DFT results

| Crystal | Space group | Functional | Cell volume per atom [Å³/atom] |
|---|---|---|---|
| Lu3Cr2Si3 | Cmcm | DFT-r2SCAN | 18.8 |
| Ba3MoOSe4 | P-1, #2 | DFT-r2SCAN | 30.8 |
| BiSi2Se6 | P21/c, #14 | r2SCAN+rVV10 | 28.7 |
| RhV2O5 | C2/c, #15 | r2SCAN+U | 10.4 |